DFT results

crystal; symmetry; system; theory; remark; net spin within the atom's Voronoi cell [electrons]
diamond cubic Si; Fd-3m; interstitial Ta, charge +2, spin 3/2, about Td symmetry, nucleus: Si with 4 Si at 2.34 to 2.44 Å and 1 Ta at 2.49 Å, 2.49 Å from the atom with the most spin, mean of 4 alike; PBEsol on HSE06 geometries; sensitive to the k-mesh; 0.068